Simulation summary

trigonal BaGa2H2 (P-3m1, no. 164); r2SCAN+rVV10; density 5.39 g/cm^3; energy above the convex hull of competing phases -95 meV atom⁻¹; cohesive energy Ec 3.17 eV per atom; density of states at the Fermi energy 0.04 per eV per atom